Simulation summary

formula	space group	system	method	result
SrMg2N2	P-3m1	-	r²SCAN	bulk modulus B 102 GPa
Ga$_4$O$_5$F$_2$	C2/m	(001) face	band alignment in G0W0 (on r²SCAN's bands)	E$_{vac}$ − E$_{VBM}$ at the G0W0 level 11.78 eV; G0W0 electron affinity of the most stable surface 6.56 eV